First-principles data

We ran MACE-MPA-0 (machine-learned potential) on MgCd2ZnO4 (magnesium cadmium zinc oxide) [Amm2] and found that its formation energy is -1.6 eV/atom. When Mg3Hf2O7 [Cmc21] is calculated with LAK (remark: doubtful: it includes the strain energy of another functional's geometry), the formation energy is -3.4 eV/atom.